cubic Li₂BiFe₃O₈ (P4₃32) / r2SCAN+U / heat of formation -1.6 eV atom⁻¹
orthorhombic ScTa₂B₄ (Immm) / GGA-PBE / heat of formation -0.8 eV atom⁻¹
monoclinic SrTiGeO₅ (Cc) / r²SCAN / heat of formation -2.9 eV atom⁻¹
tavorite-type basic ferric sulfate / GGA-PBE / heat of formation -1.2 eV atom⁻¹
trigonal TiVBe₄ (P-3m1) / r²SCAN / heat of formation -0.2 eV atom⁻¹
hexagonal Li₇Pd (P-6m2) / r²SCAN / heat of formation -0.1 eV atom⁻¹
trigonal Rb₃NaBe₂F₈ (P-3m1) / HSE / heat of formation -3.2 eV atom⁻¹
ScHSe (P63/mmc) / GGA-PBE / heat of formation -1.2 eV atom⁻¹
monoclinic Ba₂LaPuO₆ (P2₁/c) / r²SCAN / heat of formation -3.3 eV atom⁻¹
trigonal Zr₂NCl₂ (P-3m1) / GGA-PBE / heat of formation -1.7 eV atom⁻¹
hexagonal Tc₃Ru (P6₃/mmc) / r²SCAN / heat of formation -0.1 eV atom⁻¹
orthorhombic K₂Pb₂Si₂O₉ (Cmcm) / r²SCAN / heat of formation -2.0 eV atom⁻¹
hexagonal Ta₂Ir₂B₅ (P-6m2), NSP calculation / GGA-PBE / heat of formation -0.4 eV atom⁻¹
MnF2 (Pa-3) / GGA-PBE / heat of formation -2.3 eV atom⁻¹; vs experimental value: MnF2 (P42/mnm): formation enthalpy -189 kcal/mol (single crystal, 298 K)
gamma-copper(I) iodide / r2SCAN+D3 / heat of formation -0.1 eV atom⁻¹; vs experimental value: formation enthalpy -68.2 kJ/mol (298 K)
tetragonal RaFe₂S₄ (I422) / r²SCAN / heat of formation -1.1 eV atom⁻¹
trigonal Ba₂Ga₃SiH₃ (P3m1) / r²SCAN / heat of formation -0.5 eV atom⁻¹
cubic La₃GaBr₃ (Pm-3m) / r2SCAN+rVV10 / heat of formation -1.6 eV atom⁻¹
orthorhombic Rb₇Mn₈F₂₃ (Amm2) / r2SCAN+U / heat of formation -3.0 eV atom⁻¹
BaSrO2 (P-6m2) / HSEsol / heat of formation -2.7 eV atom⁻¹
Ti6Mn7H2 (C2/m) / r²SCAN / heat of formation -0.2 eV atom⁻¹
orthorhombic VNi₂Sb₃ (Cmcm) / r2SCAN+rVV10 / heat of formation -0.2 eV atom⁻¹
cubic K₆BeSi₈ (Pa-3) / r²SCAN / heat of formation -0.1 eV atom⁻¹
monoclinic Tl₃Au₄Te₃ (P2₁/m) / r2SCAN+rVV10 / heat of formation -0.2 eV atom⁻¹